Formula & Space group & Functional & ΔE$_f$ [eV/atom] \\
\hline
LaPdIn$_2$ & Cmcm & r2SCAN & -0.77 \\